First-principles data

Calculations on the (001) facet of Ti$_2$NbC (C2/m) with RPBE (remark: on the Nb side of (001), nearest to Nb) yield a barrier to splitting adsorbed N2 in RPBE of 0.75 eV, a barrier to splitting gaseous N2 in RPBE of 0.03 eV and an energy of N2's fragments side by side in RPBE of -4.24 eV.
With RPBE, we obtain for the (10-14) surface of SrGaGe (P63/mmc) (remark: on (10−14), next to Ga and Sr) a barrier to splitting adsorbed N2 in RPBE of 2.22 eV, a barrier to splitting gaseous N2 in RPBE of 2.11 eV, an energy of N2's fragments side by side in RPBE of 2.11 eV and a transition-state energy for splitting N2 in RPBE of 2.111 eV.
Calculations on the (110) facet of TiMn$_3$ (Cm) with RPBE (remark: on the Ti2Mn side of (110), next to Mn and Ti) yield a barrier to splitting adsorbed N2 in RPBE of 0.65 eV and an energy of N2's fragments side by side in RPBE of -3.51 eV.
Calculations on the (111) facet of Pu$_3$InN (Pm$\bar{3}$m) with RPBE (remark: on (111), next to Pu) yield a barrier to splitting adsorbed N2 in RPBE of 0.73 eV, a barrier to splitting gaseous N2 in RPBE of 0.21 eV and a transition-state energy for splitting N2 in RPBE of 0.206 eV.
With RPBE, we obtain for the (0001) facet of Ru$_3$Ir (P6$_3$/mmc) (remark: on (0001), next to Ir and Ru) a barrier to splitting adsorbed N2 in RPBE of 2.20 eV, a barrier to splitting gaseous N2 in RPBE of 1.87 eV, an energy of N2's fragments side by side in RPBE of 1.10 eV and a transition-state energy for splitting N2 in RPBE of 1.871 eV.
With RPBE, we obtain for the (110) surface of FeCo5Al4 (P4/mmm) (remark: on (110), next to Co and Fe) a barrier to splitting adsorbed N2 in RPBE of 2.13 eV, a barrier to splitting gaseous N2 in RPBE of 1.62 eV and a transition-state energy for splitting N2 in RPBE of 1.618 eV.
Calculations on the (010) facet of Sc$_4$HfN$_5$ (Immm) with RPBE (remark: on (010), next to Hf, N and Sc) yield a barrier to splitting adsorbed N2 in RPBE of 3.57 eV, a barrier to splitting gaseous N2 in RPBE of 3.48 eV, an energy of N2's fragments side by side in RPBE of 2.53 eV and a transition-state energy for splitting N2 in RPBE of 3.475 eV.
With RPBE, we obtain for the (130) facet of Hf$_3$Cu$_2$Ge$_3$ (Cmcm) (remark: on (130), next to Hf) a barrier to splitting adsorbed N2 in RPBE of 1.06 eV.
Calculations on the (210) facet of CoNiSi (Pnma) with RPBE (remark: on (210), next to Co, Ni and Si) yield a barrier to splitting adsorbed N2 in RPBE of 2.89 eV, a barrier to splitting gaseous N2 in RPBE of 2.31 eV, an energy of N2's fragments side by side in RPBE of 0.93 eV and a transition-state energy for splitting N2 in RPBE of 2.311 eV.
Calculations on the (100) surface of Th2Zr3Si4 (P21/c) with RPBE (remark: on (100), next to Si, Th and Zr) yield a barrier to splitting adsorbed N2 in RPBE of 0.91 eV, an energy of N2's fragments side by side in RPBE of -2.40 eV and a transition-state energy for splitting N2 in RPBE of -0.001 eV.
Calculations on the (112) surface of Mn2FeAl (Imm2) with RPBE (remark: on the first side of (112), next to Fe and Mn) yield a barrier to splitting adsorbed N2 in RPBE of 1.02 eV, a barrier to splitting gaseous N2 in RPBE of 0.58 eV and a transition-state energy for splitting N2 in RPBE of 0.584 eV.
With RPBE, we obtain for the (001) facet of CaLaGe$_2$ (Amm2) (remark: on the La side of (001), next to Ge and La) a barrier to splitting adsorbed N2 in RPBE of 1.68 eV, a barrier to splitting gaseous N2 in RPBE of 1.16 eV and a transition-state energy for splitting N2 in RPBE of 1.163 eV.
Calculations on the (01-12) surface of Sm2Rh3Ge (R-3m) with RPBE (remark: on (01−12), next to Rh and Sm) yield a barrier to splitting adsorbed N2 in RPBE of 2.07 eV, a barrier to splitting gaseous N2 in RPBE of 1.20 eV, an energy of N2's fragments side by side in RPBE of 0.60 eV and a transition-state energy for splitting N2 in RPBE of 1.201 eV.